Calculated properties

At the HSE06 level, Ir on Hf's site in monoclinic HfO2 (P21/c) (charge +2, spin 3/2, about C1 symmetry, nucleus: O with 1 Ir at 1.95 Å and 3 Hf at 2.28 to 2.57 Å, 1.95 Å from the atom with the most spin) (remark: the ground state is unsure) shows a ¹⁷O isotropic hyperfine coupling constant of -6.79 MHz, an axial component of the ¹⁷O hyperfine tensor, (A∥ − A_iso)/2 of 6.55 MHz, a ¹⁷O quadrupolar coupling constant C_Q of -4.66 MHz, an EFG asymmetry parameter η of 0.48, an integrated spin magnetization in the atom's Voronoi volume of 0.222 electrons and a site-projected net spin of s character (PAW sphere) of 0.004 electrons.
At the PBEsol on HSE06 geometries level, a fluorine dopant on an oxygen site next to a calcium dopant on a zirconium site in monoclinic ZrO₂ (P2₁/c) (charge 0, spin 1/2, on the O site with 3 Zr at a mean 2.09 Å, about C1 symmetry, nucleus: O with 2 Zr at 2.06 to 2.14 Å, 1 O at 2.13 Å and 1 Ca at 2.36 Å, with the most spin) (remark: this charge is never the stable one) shows a ¹⁷O isotropic hyperfine coupling constant of -30.5 MHz, an axial component of the ¹⁷O hyperfine tensor, (A∥ − A_iso)/2 of -78.5 MHz, a ¹⁷O quadrupolar coupling constant C_Q of -8.15 MHz and an integrated spin magnetization in the atom's Voronoi volume of 0.512 electrons.